Calculated properties

a Si dangling bond (backed by three O) near the interface of nitrided SiO2 on Si0.75Ge0.25(110) strained to Si, 6.1 Å into the amorphous SiO2 from interface 1, total charge 0, reaction: Si• + HF → Si-F + H; HISS + transition-state theory with a kT/h prefactor (remark: one path at one site in one model; the released atom ends up bonded, not free; the reactants have a lower arrangement; not checked against measurements); log10 of the zero-point-corrected forward rate per second (at 125 °C) 2.1; log10 of the zero-point-corrected forward rate per second (at 400 °C) 6.8